ordered Hf$_{0.75}$Zr$_{0.25}$S$_2$ [R-3m, rhombohedral], nanosheet, N = 2 layers by PET-OMAD-S+D3(BJ) (machine-learned potential) → cleaving energy 0.62 J m-2
Ga6N3P2As [Pm], neutral P vacancy (site 1 of 2), 24-atom cell by r2SCAN+D4 → density of states within about 0.4 eV of the Fermi energy 0.121 states/eV per atom
InPd$_4$Sb$_3$(010) slab [Imm2, orthorhombic], t$_{film}$ = 11.2 Å by HSE06 (remark: doubtful: it includes the strain energy of another functional's geometry) → surface energy γ 1.10 J m-2
Zr$_2$MnRh, (110)-oriented film, approx. thickness 11 Å, Fe instead of the outermost Mn by PBEsol → mean nearest-neighbour (NN) spacing 2.664 angstrom, thickness between the outermost atoms 9.097 angstrom, distance from a substituted site to the nearest host atom in the film 2.504 angstrom
Be$_2$SnSiP$_4$ [I-4, tetragonal], point defect In$_{Si}$, on 1 of 5 sublattice sites by PET-OMAD-S (machine-learned potential) → energy of substitution 0.91 eV
Y$_4$C$_5$ [Pbam, orthorhombic], point defect Hf$_{Y}$ (5-fold site), on 1 of 16 sublattice sites by r2SCAN+SOC (remark: doubtful: the cells may differ in a second way, such as a distortion that only some of them made, so their differences needn't come from the stated change) → density of states within about 0.4 eV of the Fermi energy 0.288 states/eV per atom
ordered TaSe$_{0.75}$S$_{1.25}$ [Cm, monoclinic] by r2SCAN+D3(BJ) (remark: doubtful: it includes the strain energy of another functional's geometry) → formation energy -1.10 eV atom⁻¹
W [Pm-3n, cubic], point defect Cd$_{W}$ (14-fold site), on 1 of 32 sublattice sites by r2SCAN → energy of substitution 2.80 eV
NbCoP(10-10) slab [P-62m, hexagonal], t$_{film}$ = 10.4 Å by r2SCAN → surface energy γ 2.66 J m-2
KVCl$_6$ [F-43m, cubic], point defect v$_{K}^{0}$, supercell of 32 atoms by r2SCAN-L → max. atomic spin moment m$_s$ 0.049 μB
FeSn2 [I4/mcm], Ti substituting for Fe, 1 in 8 by r2SCAN+rVV10 (remark: not the ground state) → energy of substitution -0.91 eV
Ge$_4$Bi$_3$InTe$_{10}$ [Pm, monoclinic] by HSEsol → density of states within about 0.4 eV of the Fermi energy 0.179 states/eV per atom